Computed values

When Zr on Ga's site in zinc-blende GaP (F-43m) (charge -1, spin 1, about Td symmetry, nucleus: P with 4 Ga at 2.35 to 2.36 Å, 5.98 Å from the atom with the most spin, mean of 12 alike) is calculated with r2SCAN on HSE06 geometries (remark: the isotropic part lacks core polarization), the isotropic component of the phosphorus-31 hyperfine tensor is 7.88 MHz and the dipolar ³¹P hyperfine coupling T (A∥ = A_iso + 2T) is 0.83 MHz.

We ran hybrid DFT (HSE06) on In on the P site in cubic indium phosphide (F-43m) (charge +3, spin 1/2, about Cs symmetry, nucleus: P with 4 In at 2.54 to 2.56 Å, 7.39 Å from the atom with the most spin, mean of 2 alike) (remark: this charge is never the stable one; the isotropic part lacks core polarization) and found that its isotropic component of the phosphorus-31 hyperfine tensor is 19.4 MHz and its dipolar ³¹P hyperfine coupling T (A∥ = A_iso + 2T) is 5.59 MHz.